First-principles data

PBEsol run on InAl3O6 (space group R3) finished: formation enthalpy = -2.66 eV per atom